crystal, space group, functional, result
Li₄(PO₄)F, P1̄, HSE06, computed band gap 7.94 eV
Rb₂Fe₂O₃F₂, R32, PBE, density 3.08 g/cm³; energy above competing phases -3 meV/atom; cohesive energy 4.45 eV/atom
ThMnSi, Pnma, r2SCAN, magnetisation μ0M in r2SCAN 0.00 T
KAgBr2, Cmcm, HSEsol, net moment 0.00 μB per atom
Cs₄CaCl₆, R3̄c, r²SCAN+rVV10, energy of formation -2.49 eV per atom
BaSe₂, P6₃/mmc, DD-r²SCANH with spin-orbit coupling, excess of the least direct gap over the band gap by DD-r2SCANH 0.10 eV
MgP₂N₄, I4̄, HSE06, computed least direct gap 6.22 eV
CaCdSi₂O₄(OH)₄, P1, PBEsol, volume 9.5 Å³ per atom